Calculated properties

| Formula | Space group | Case | Functional | Result |
|---|---|---|---|---|
| TaW | Cmme | +0.5% biaxial strain in the (100) plane | GGA-PBEsol | DOS near EF (about ±0.2 eV) 0.708 states/eV per atom; average Fermi velocity 5.878 10⁵ m/s; elastic strain energy 0.889 meV atom⁻¹; average of the two in-plane principal stresses (tension taken as positive) 1.868 GPa |
| HfIr2NiSi4 | Pm | +1.6% biaxial strain in the (010) plane | GGA-PBE | DOS near EF (about ±0.2 eV) 0.524 states/eV per atom; elastic strain energy 4.691 meV atom⁻¹; average of the two in-plane principal stresses (tension taken as positive) 3.154 GPa |
| HfTaN2 | P-6m2 | - | GGA-PBE | DOS near EF (about ±0.2 eV) 0.324 states/eV per atom; average Fermi velocity 4.917 10⁵ m/s |
| Hf3Zr2N5 | Immm | +2% biaxial strain in the (100) plane | r²SCAN | DOS near EF (about ±0.2 eV) 0.303 states/eV per atom; average of the two in-plane principal stresses (tension taken as positive) 10.17 GPa |